Computed values

With revTPSS, we obtain for K₃SeTaTe₃ (R3m, #160) a theoretical smallest direct gap of 1.481 eV.

Calculations on Al₂GaIn₃N₆ (P3m1, #156) (+2.4% biaxial strain in (0001), no Poisson relaxation) with PET-OMAD-S (machine-learned potential) (remark: without LO-TO splitting) yield a highest zone-center phonon frequency of 732 cm-1.